Computed values

| compound | symmetry | case | method | computed band gap [eV] |
|---|---|---|---|---|
| Na₆Si₂O₇ | No. 13 | constrained to the Ag₆Si₂O₇ lattice | evGW0@r²SCAN | 6.2 |